- a-TiO$_{2}$ (4.1 OH/nm²), reaction O-H* + Mo(NtBu)2(NMe2)2 → O-Mo(NtBu)2(NMe2)* + HNMe2 (Mo(NtBu)2(NMe2)2 = bis(tert-butylimido)bis(dimethylamido)molybdenum), simulation cell cross-section 1.46 nm²: rev-vdW-DF2//r²SCAN+rVV10 (remark: not checked against measurements; one patch of a glass that a learned potential made) reaction energy (from the separated reactants to the adsorbed products) -2.13 eV, reaction energy (from the separated reactants to the separated products) -0.66 eV, desorption energy of the gaseous product 1.47 eV
- a-In–Ga–Zn–O with cation ratio In:Ga:Zn = 2:2:1, In atom (bonded to 5 O at 2.10 to 2.23 Å), pristine structure from quench run 5: HSE06 on r²SCAN geometries (remark: such values missed their lab check, which had only other elements; a learned potential made the glass; the sign means little, as η is near 1) quadrupole coupling C_Q of ¹¹⁵In -202 MHz
- β-Si3N4(0001) with 6.0 NH2 and 6.0 NH per nm², band of the C-H stretch of CH3 bonded to N (mixed with the symmetric C-H stretch of CH2 bonded to C and N; the 4th highest in wavenumber of 4 such; 2 modes per cell) at the reacting site after the step N-H* + Hf(NEtMe)4 → N-Hf(NEtMe)3* + HNEtMe, 1.5 nm² cell: rev-vdW-DF2 (remark: such values missed their lab check in r2SCAN+rVV10; the product may have lower forms) harmonic wavenumber (intensity-weighted mean) 2824 cm-1
- low-density non-crystalline InGaZnO$_{4}$ (mass density 5.53 g/cm³), O atom (bonded to 1 In and 2 Ga; 2.89 Å from the defect) at an O vacancy (charge +2; the missing O was bonded to 2 In and 2 Ga; nearest metals In at 2.3 Å, Ga at 2.5 Å, In at 2.6 Å, Ga at 3.0 Å and Ga at 3.3 Å): LAK on r²SCAN geometries (remark: such values missed their lab check; a learned potential made the glass) quadrupole coupling C_Q of ¹⁷O 5.18 MHz